Computed values

Q: What does HSE06 at r2SCAN's lattice give for substitutional Be on the In site (BeIn) in zinc-blende indium monophosphide (F-43m, No. 216) (charge -1, Td symmetry)?
A: The average Be–P bond length (4 bonds of the defect Be, 64-site supercell, single k-point) is 2.274 angstrom.